Computed values

When the neutral Fe vacancy (Vac_{Fe}) in AlFe₂V (No. 164) (Fe-rich conditions) is calculated with DFT (r2SCAN), the formation enthalpy is 1.14 eV.
When the (001) surface of Sc4Ta2N7 (I4/mmm) is calculated with r²SCAN+rVV10, the surface energy per unit area is 1.42 J m-2.
As measured, La2O3 (P-3m1) has a band gap of 6.0 eV (approximate). When lanthanum oxide (No. 12) is calculated with DFT (r2SCAN), the calculated electronic band gap is 3.55 eV.
We ran DFT (r2SCAN) on the Hg₁₂Mg₁₇ (100) surface (No. 217) and found that its surface energy per unit area is 0.58 J m-2.